[HSE06 ΔSCF on r²SCAN geometries] amorphous oxide of In and Zn in the atomic ratio 1:5, Zn atom (with a share of the trapped electrons; neighbours O at 2.01, 2.08 and 2.15 Å; nearest metal In at 2.61 Å; 5.16 Å from the defect) at interstitial H (charge -1; as a hydroxyl; nearest metals Zn at 2.3 Å, Zn at 2.5 Å, Zn at 2.5 Å, Zn at 2.5 Å and In at 2.8 Å) (remark: not checked against measurements; a learned potential made the glass; it may ionize in a larger cell; metals trap two of the electrons, and in HSE06 such forms are almost never as stable as charge +1; includes a lasting rearrangement of the glass; without the cell's charged background, about 0.2 eV higher per unit of positive charge): core-level Zn 2p binding-energy shift (relative to its element's mean in the defect-free film) = 0.09 eV
[LAK ΔSCF on r²SCAN geometries] amorphous form of InGaZnO4, Zn atom (neighbours O at 1.92, 1.98 and 2.14 Å; H at 1.64 Å; nearest metal Zn at 2.72 Å; 1.64 Å from the defect) at an O vacancy with one H 4.2 Å away (charge -1; as H on metal; the missing O was bonded to 2 In, 1 Ga and 1 Zn; the metals nearest to the vacant site are In at 1.6 Å, In at 2.0 Å, Zn at 2.2 Å, Ga at 3.3 Å and Ga at 3.4 Å) (remark: not checked against measurements; a learned potential made the glass; metals trap two of the electrons, and in HSE06 such forms are almost never as stable as charge +1; without the cell's charged background, about 0.2 eV higher per unit of positive charge): core-level Zn 2p binding-energy shift (relative to its element's mean in the defect-free film) = 0.13 eV
[LAK ΔSCF on r²SCAN geometries] amorphous oxide of Ga and Zn in the atomic ratio 5:1, Zn atom (neighbours O at 1.95, 2.13, 2.26, 2.28, 2.32 and 2.39 Å; nearest metal Ga at 3.11 Å), defect-free, melt-quenched sample 5 (remark: not checked against measurements; a learned potential made the glass): core-level Zn 2p binding-energy shift (relative to its element's mean in the defect-free film) = 0.16 eV
[LAK ΔSCF on r²SCAN geometries] amorphous oxide of Ga and Zn in the atomic ratio 1:2, Zn atom (with a share of the trapped electrons; neighbours O at 2.02, 2.03 and 2.16 Å; nearest metal Zn at 2.34 Å; 2.7 Å from the defect) at interstitial H (charge -1; as a hydroxyl; nearest metals Zn at 2.4 Å, Zn at 2.4 Å, Zn at 2.4 Å, Zn at 2.7 Å and Ga at 2.9 Å) (remark: not checked against measurements; a learned potential made the glass; it may ionize in a larger cell; metals trap two of the electrons, and in HSE06 such forms are almost never as stable as charge +1; includes a lasting rearrangement of the glass; without the cell's charged background, about 0.2 eV higher per unit of positive charge): core-level Zn 2p binding-energy shift (relative to its element's mean in the defect-free film) = -0.30 eV
[LAK ΔSCF on r²SCAN geometries] amorphous phase of In-Ga-Zn-O with 2:1:3 cation stoichiometry, Zn atom (neighbours O at 1.90, 1.92 and 1.97 Å; H at 1.76 Å; nearest metal Zn at 2.87 Å; 1.76 Å from the defect) at an O vacancy holding one H (charge +1; as H on metal; the missing O was bonded to 2 In and 2 Zn; nearest metals Zn at 1.8 Å, In at 2.0 Å, In at 2.5 Å, Zn at 2.7 Å and In at 3.5 Å) (remark: not checked against measurements; a learned potential made the glass; without the cell's charged background, about 0.2 eV higher per unit of positive charge): core-level Zn 2p binding-energy shift (relative to its element's mean in the defect-free film) = 0.25 eV
[HSE06 ΔSCF] non-crystalline Al2O3 layer over a non-crystalline InGaZn4O7 underlayer, Zn atom (bonded to 3 O at 2.03 to 2.10 Å and 1 C at 2.05 Å; bonded to the added C; 1.1 Å into the amorphous InGaZn4O7 from the interface) at C on O's site with added H (charge -1; 1.6 Å into the amorphous InGaZn4O7 from the interface) in a stack (remark: atoms' shifts narrowly missed their lab check; one small model of the interface): core-level Zn 2p binding-energy shift (relative to the mean line inside the amorphous InGaZn4O7 without the defect) = -0.64 eV
[PBEsol ΔSCF on HSE06 geometries] non-crystalline HfO2 layer over a non-crystalline In3GaZn2O8 underlayer, Zn atom (bonded to 4 O at 1.91 to 2.07 Å; 2.1 Å from the defect's centre; 5.4 Å into the amorphous In3GaZn2O8 from the interface) at an O vacancy (charge 0; 4.0 Å into the amorphous In3GaZn2O8 from the interface) in a stack (remark: atoms' shifts narrowly missed their lab check; one small model of the interface; includes a wider rearrangement of the stack; atoms move off their sites; the defect has rebonded away from its first site): core-level Zn 2p binding-energy shift (relative to the same atom without the defect) = 0.50 eV, initial-state part of the Zn 2p shift (relative to the same atom without the defect) = 0.70 eV, final-state (screening) part of the Zn 2p shift (relative to the same atom without the defect) = -0.20 eV
[HSE06 ΔSCF on r²SCAN geometries] amorphous In-Zn oxide (In:Zn = 1:2), Zn atom (with a share of the trapped electrons; neighbours O at 2.09, 2.10 and 2.12 Å; nearest metal Zn at 2.61 Å; 1.65 Å from the defect) at an O vacancy holding one H (charge -1; as H on metal; the missing O was bonded to 4 Zn; nearest metals Zn at 1.6 Å, Zn at 1.6 Å, Zn at 1.8 Å, Zn at 2.1 Å and Zn at 3.3 Å) (remark: not checked against measurements; a learned potential made the glass; it may ionize in a larger cell; metals trap two of the electrons, and in HSE06 such forms are almost never as stable as charge +1; without the cell's charged background, about 0.2 eV higher per unit of positive charge): core-level Zn 2p binding-energy shift (relative to its element's mean in the defect-free film) = 0.13 eV